formula, case, method, remark, result
the aqueous cleavage of the Si-B bond of SiH2(OH)-BH3⁻ (a cluster model of boron-doped silicon) by HF2⁻, "3 further explicit waters, etchant at 1 mol/L, direct path with no adduct", r2SCAN-D4/SMD//B3LYP-D4, this method missed its lab check; continuum solvation is poor at so high a charge, "effective activation Gibbs energy at 25 °C (maximum rise above the lowest preceding minimum, reactants included) 95.6 kJ mol⁻¹; per-bond log10 TST rate (rate in s⁻¹) for 1 M etchant at T = 25 °C -4.0"
aqueous cleavage of the Ti-N bond of Ti(NH2)3-NHTi(NH2)3 (a cluster model of a nitrogen-rich nitride of Ti) by HO2⁻ (keeping its O-O bond), "reactants plus 3 explicit H2O, etchant conc. 1 M, direct non-adduct route", PBE0-D3(BJ)/SMD//B3LYP-D4, "this method missed its lab check; the metal has fewer neighbors than in many solids, so may react far more easily than its film; the metal may hold too few waters; ωB97M-V's barriers on metals are below measured ones; forms with a further bridge, which can be much lower, were left out", "effective activation Gibbs energy at 25 °C (maximum rise above the lowest preceding minimum, reactants included) 30.9 kJ mol⁻¹; per-bond log10 TST rate (rate in s⁻¹) for 1 M etchant at T = 25 °C 7.4"
"aqueous cleavage of the Sn-O bond of Sn(OH)3-OGa(OH)2(H2O) (a cluster model of an oxide of In, Ga, Zn or Sn, such as IGZO or ITO) by H2O2 (keeping its O-O bond)", "plus 3 explicit H2O, etchant conc. 1 M, route beginning with attachment of the incoming group to the metal", LC-ωPBE-D3(BJ)/SMD//B3LYP-D4, "this method missed its lab check; the metal has fewer neighbors than in many solids, so may react far more easily than its film; the metal may hold too few waters; ωB97M-V's barriers on metals are below measured ones; forms with a further bridge, which can be much lower, were left out", "effective activation Gibbs energy at 25 °C (maximum rise above the lowest preceding minimum, reactants included) 50.9 kJ mol⁻¹; per-bond log10 TST rate (rate in s⁻¹) for 1 M etchant at T = 25 °C 3.9"
the aqueous cleavage of the Si-O bond of Si(OSiH3)3-OH (a cluster model of SiO2) by HF with H3PO4, "3 further explicit waters, etchant at 1 mol/L, its parts already together, associative path", r2SCAN-D4/SMD//B3LYP-D4, this method missed its lab check, "effective activation Gibbs energy at 25 °C (maximum rise above the lowest preceding minimum, reactants included) 47.3 kJ mol⁻¹; base-10 logarithm of the per-bond Eyring rate in s⁻¹ at 25 °C and a pre-associated etchant concentration of 1 mol L⁻¹ 4.5"
the aqueous cleavage of the Ga-As bond of Ga(OH)2(H2O)-AsH2 (a cluster model of GaAs) by OH⁻, "4 further explicit waters, etchant at 1 mol/L, hydrolysis", r2SCAN-D4/SMD//B3LYP-D4, "this method missed its lab check; rough, as its top isn't a saddle; the metal has fewer neighbors than in many solids, so may react far more easily than its film; the metal may hold too few waters; ωB97M-V's barriers on metals are below measured ones", "effective activation Gibbs energy at 25 °C (maximum rise above the lowest preceding minimum, reactants included) 81.5 kJ mol⁻¹; per-bond log10 TST rate (rate in s⁻¹) for 1 M etchant at T = 25 °C -1.5"
H3PO4-facilitated water attack on cluster-modeled SiCN (Si(CH3)2(NH2)-NHSiH3) with Si-N bond rupture in an aqueous medium, "3 additional explicit H₂O, etchant at 1 mol L⁻¹, alternative pathway (associative) rather than the lowest found", ωB97M-V/SMD//B3LYP-D4, this method missed its lab check; ωB97M-V's Si-N barriers are far below those from measured etch rates, "effective activation Gibbs energy at 25 °C (maximum rise above the lowest preceding minimum, reactants included) 46.0 kJ mol⁻¹"
aqueous-phase Cl2 oxidation of the SiH2(SiH3)-SiH3 cluster model of Si at its Si-Si bond, "oxidation in a single elementary step, 1 molar etchant, 3 more waters included explicitly", DLPNO-CCSD(T)/CBS//B3LYP-D4 plus ωB97M-V/SMD solvation, this method missed its lab check, "effective activation Gibbs energy at 25 °C (maximum rise above the lowest preceding minimum, reactants included) 103.2 kJ mol⁻¹; per-bond log10 TST rate (rate in s⁻¹) for 1 M etchant at T = 25 °C -5.3"
the aqueous cleavage of the Si-N bond of Si(OH)3-NHCH3 (a cluster model of SiCN) by F⁻, "3 further explicit waters, etchant at 1 mol/L, associative path", DLPNO-CCSD(T)/CBS//B3LYP-D4 plus ωB97M-V/SMD solvation, this method missed its lab check; ωB97M-V's Si-N barriers are far below those from measured etch rates, "effective activation Gibbs energy at 25 °C (maximum rise above the lowest preceding minimum, reactants included) 43.5 kJ mol⁻¹; per-bond log10 TST rate (rate in s⁻¹) for 1 M etchant at T = 25 °C 5.2"
wet-chemical oxidation of SiGe by aqueous H2O2 as modeled at the Ge-Ge bond of the Ge(SiH3)2(OH)-GeH3 cluster, "oxidation in a single elementary step, 1 molar etchant, 3 more waters included explicitly", PBE0-D3(BJ)/SMD//B3LYP-D4, "this method missed its lab check; B3LYP-D4 and ωB97M-V disagree, so the saddle may be misplaced; ωB97M-V's barriers for Ge and SiGe are far above those from measured etch rates", "effective activation Gibbs energy at 25 °C (maximum rise above the lowest preceding minimum, reactants included) 137.1 kJ mol⁻¹; per-bond log10 TST rate (rate in s⁻¹) for 1 M etchant at T = 25 °C -11.2"
aqueous-phase germanium–silicon bond oxidation of Ge(OSiH3)2(SiH3)-SiH3 (a model cluster for SiGe covered by its native oxide) with peracetic acid as the oxidizer, "etchant conc. 1 M, 3 added explicit waters, alternate to the lowest path located, single-step oxidation mechanism", ωB97M-V/C-PCM//B3LYP-D4, this method missed its lab check; ωB97M-V's barriers for Ge and SiGe are far above those from measured etch rates, "effective activation Gibbs energy at 25 °C (maximum rise above the lowest preceding minimum, reactants included) 111.6 kJ mol⁻¹"
"aqueous cleavage of the Si-C bond of SiF-CH2 at a corner of the cage Si4(CH2)6, whose other corners bear H (a cluster model of SiC) by HF2⁻", "3 additional explicit H₂O, etchant at 1 mol L⁻¹, associative reaction path", LC-ωPBE-D3(BJ)/SMD//B3LYP-D4, this method missed its lab check, "effective activation Gibbs energy at 25 °C (maximum rise above the lowest preceding minimum, reactants included) 177.6 kJ mol⁻¹; per-bond log10 TST rate (rate in s⁻¹) for 1 M etchant at T = 25 °C -18.3"
the aqueous oxidation of the Si-H bond of SiH(GeH3)2-H (a cluster model of SiGe) by HO2⁻, "3 further explicit waters, etchant at 1 mol/L, multistep oxidation", ωB97M-V/SMD//B3LYP-D4, this method missed its lab check, "effective activation Gibbs energy at 25 °C (maximum rise above the lowest preceding minimum, reactants included) 88.2 kJ mol⁻¹; per-bond log10 TST rate (rate in s⁻¹) for 1 M etchant at T = 25 °C -2.7; log k2 (Eyring, per bond, k2 in M⁻¹ s⁻¹, 25 °C, infinite dilution) -2.7"
aqueous cleavage of the Si-O bond of Si(OH)3-OSO2OH (a cluster model of SiO2 in sulfuric acid) by water (helped by H3PO4), "3 additional explicit H₂O, etchant at 1 mol L⁻¹, alternative pathway (associative) rather than the lowest found", LC-ωPBE-D3(BJ)/SMD//B3LYP-D4, this method missed its lab check, "effective activation Gibbs energy at 25 °C (maximum rise above the lowest preceding minimum, reactants included) 41.6 kJ mol⁻¹"
"Si-Br acid hydrolysis of Si(SiH3)3-Br with H3O⁺ (halogen-etched Si cluster model, aqueous)", "3 additional explicit H₂O, etchant at 1 mol L⁻¹, associative reaction path", ωB97M-V/SMD//B3LYP-D4, "this method missed its lab check; rough, as its top isn't a saddle; probably too high, as the hydronium must stay beside the bond", "effective activation Gibbs energy at 25 °C (maximum rise above the lowest preceding minimum, reactants included) 90.1 kJ mol⁻¹; per-bond log10 TST rate (rate in s⁻¹) for 1 M etchant at T = 25 °C -3.0; log k2 (Eyring, per bond, k2 in M⁻¹ s⁻¹, 25 °C, infinite dilution) -3.0"
hydrolysis of the Ge–Si bond in the SiGe cluster model Ge(SiH3)(OH)2-SiH3 by H2O in aqueous solution, "+3 explicit H2O, pure H2O, associative", DLPNO-CCSD(T)/CBS//B3LYP-D4 plus ωB97M-V/SMD solvation, this method missed its lab check; ωB97M-V's barriers for Ge and SiGe are far above those from measured etch rates, "effective activation Gibbs energy at 25 °C (maximum rise above the lowest preceding minimum, reactants included) 174.9 kJ mol⁻¹; decadic logarithm of the Eyring–Polanyi rate per bond in s⁻¹ at 25 °C in neat water -17.9"
the aqueous cleavage of the Ge-Si bond of GeH(SiH3)2-SiH3 (a cluster model of SiGe) by OH⁻, "3 further explicit waters, etchant at 1 mol/L, direct path with no adduct", PBE0-D3(BJ)/SMD//B3LYP-D4, this method missed its lab check; ωB97M-V's barriers for Ge and SiGe are far above those from measured etch rates, "effective activation Gibbs energy at 25 °C (maximum rise above the lowest preceding minimum, reactants included) 132.1 kJ mol⁻¹; per-bond log10 TST rate (rate in s⁻¹) for 1 M etchant at T = 25 °C -10.3"